DFT results

Formula & Symmetry & System & Method & Remark & Result \\
\hline
MnNi₅ & Cmmm & +3.38% [100]/[010] shear strain & LDA & - & density of states within about 0.2 eV of the Fermi level 1.133 states/eV per atom; spin polarisation near the Fermi level -45.09 %; largest spin moment on one atom 3.428 μB \\
CaScP & P4/nmm & - & LDA & doubtful: it includes the strain energy of another functional's geometry & formation energy -1.0 eV per atom \\
Ca₅VO₆ & C2/m & ε_[010] = -2%, uniaxial & MACE-MPA-0 (machine-learned potential) & not the ground state & lowest optical phonon at the zone centre (negative if imaginary) 176.2 cm⁻¹ \\
ZnAl2SnO6 & P-3m1 & +0.8% biaxial strain in the (0001) plane & MACE-MPA-0+D3(BJ) (machine-learned potential) & - & volume 11 Å³ per atom \\
Sr2Ru4Si2AsP & Amm2 & - & HSE06 & - & calculated band gap 0.0 eV \\
ordered TaAs₀.₅P₀.₅ & Pmc2₁ & - & AM05 & - & volume 16 Å³ per atom \\
Sr₂HfO₃F₂ & P4/nmm & - & r2SCAN & - & mean electronic relative permittivity 3.021; long-wavelength refractive index (mean over directions) 1.738; birefringence (extraordinary less ordinary index) -0.056 \\
Cs₂Li₂HfSe₄ & C222 & - & vdW-DF2 & - & electron effective mass 1.16 electron masses \\